- Pb2SnS3 (Pmmn), +1% biaxial strain in the (001) plane, other dimensions held: GW (G0W0@r2SCAN) calculated energy gap 1.25 eV
- Pb3CdSe4 (Amm2), at 1 GPa: r2SCAN+rVV10 average volume per atom 26.8 Å³/atom
- Hg2CdMgTe4 (I-42m, tetragonal): MGGAC effective mass of electrons 0.14 m0
- BiMnNa (P4/nmm, tetragonal): LDA magnetic moment 0.00 μ_B/atom
- Sn2LiCl5 (P1, triclinic), (001) in-plane biaxial strain of +1%: HSE calculated minimum direct band gap 3.487 eV
- HgCd2MgSe4 (P3m1, trigonal): PET-OMat-S (machine-learned potential) softest optical mode frequency at q = 0 (negative if unstable) 24.70 cm^-1
- Pd8Cr (I4/mmm, tetragonal), ferromagnetically ordered: GGA-PBEsol average volume per atom 14.3 Å³/atom
- Ge9C (I-4, tetragonal): GFN1-xTB (tight binding) softest optical mode frequency at q = 0 (negative if unstable) 77.59 cm^-1